Computed values

amorphous Ga2O3 with one added Ag atom, net charge +1, mean of the cells by RPA on r2SCAN's orbitals (remark: not checked against measurements; a learned potential made the glass; a lower path may be missing; from 1 of 2 cells) => change from r2SCAN in the barrier to migrate 10 Å from the lowest site 0.37 eV